NH3 adsorbed on bare Pt(111), coverage 0.94 per nm², intact by r2SCAN+rVV10 -> shortest N_ads–Pt_surf bond distance 2.10 Å, largest-magnitude change in N-H bond length on adsorption (signed) 0.003 Å